Calculated properties

Compound, Space group, Theory, Depth of the other spin channel's band edge below the valence band maximum [eV], Energy of the other spin channel's band edge above the conduction band minimum [eV]
RbAgPuCl₆, "P-31c, no. 163", r²SCAN+U, 0.09, 1.11
CdMnH₂F₈, "C2/m, no. 12", r²SCAN+U+rVV10, 0.40, 0.61